DFT results

PBEsol predicts that a (010) slab of monoclinic HfO2 (space group P2_1/c) (10.3 Å slab) has a surface energy of 2.75 J/m2.
PBE0@PBE gives a (10-10) slab of wurtzite BeO (space group P6_3mc) (9.3 Å slab) an EA of 0.76 eV. Measurements on BeO (P63mc) find an electron affinity of 1.5 eV.
PBE predicts that Cl substituting for O (6-fold site) in Sr2NiWO6 (space group I4/m) (1 in 18) (remark: doubtful) has a net spin magnetisation per cell of 5 μ_B and a maximum local spin moment of 1.446 μ_B.
HSE06@PBE gives rhombohedral InAlSb2 (space group R3m) a calculated direct band gap of 0.776 eV.
r2SCAN predicts that a Hf_Zr center in D023 ZrAl3 (25% Hf substitution) has a DOS near EF (about ±0.4 eV) of 0.268 states/eV per atom.
PBE predicts that a (100) slab of tetragonal WO3 (space group P4/ncc) (5.3 Å slab) has a surface energy of 0.76 J/m2.
LDA gives a (11-20) slab of trigonal Ga2AlAs3 (space group P3m1) (10.1 Å slab) a VBM depth below vacuum of 5.11 eV.
PBEsol gives a v_S[0] center (site 2 of 2) in orthorhombic PbAl2S4 (space group Cccm) (28-atom simulation cell, with respect to the elemental phases) an E_f of 3.29 eV.
MEAM (force field) predicts that cubic CoNi3Al4 (space group Im-3m) has a volume of 11.9 A^3/atom.
PBE gives a (100) slab of monoclinic Ta5VC6 (space group C2/m) (19.8 Å slab) a calculated band gap of 0.00 eV.
PBEsol predicts that a (001) slab of scheelite LaNbO4 (5.7 Å slab) has an EA of 2.63 eV.
PBE gives a v_Si[0] center (4-fold site) in gamma-Si3N4 (space group Fd-3m) (28-atom simulation cell) an average outward relaxation of the first-neighbor shell around the defect of 0.316 Å and a largest atomic shift in the host crystal of 0.328 Å.